First-principles data

| Formula | Space group | System | Method | Remark | A_iso(⁶⁹Ga) [MHz] | Anisotropic part (A∥ − a_iso)/2 of the ⁶⁹Ga hyperfine interaction [MHz] |
|---|---|---|---|---|---|---|
| wurtzite GaN | P63mc | Ge on N's site, charge 0, spin 1/2, about C1 symmetry, nucleus: Ga with 3 N at 1.95 Å and 1 Ge at 2.24 Å, 2.24 Å from the atom with the most spin | PBEsol on HSE06 geometries | the isotropic part lacks core polarization | -52.5 | -1.34 |
| indium gallium zinc oxide | P2/m | pair made of In-site W and a vacant In site, Ga and Zn ordered in rows, charge +2, spin 1, on the In site with 6 O at a mean 2.19 Å and the In site with 6 O at a mean 2.19 Å, about C2 symmetry, nucleus: Ga with 5 O at 1.87 to 2.21 Å, 3.83 Å from the atom with the most spin, mean of 2 alike | HSE06 hybrid DFT | the isotropic part lacks core polarization | -3.24 | 0.19 |
| beta-Ga2O3 | C2/m | Ge on Ga's site next to a vacancy of Ga, charge 0, spin 1, on the Ga site with 4 O at a mean 1.84 Å and the Ga site with 4 O at a mean 1.84 Å, about C2h symmetry, nucleus: Ga with 4 O at 1.83 to 1.86 Å, 4.28 Å from the atom with the most spin, mean of 2 alike | r2SCAN on HSE06 geometries | the isotropic part lacks core polarization; in a test radical the isotropic part was over 25% off the all-electron value | -2.78 | 0.18 |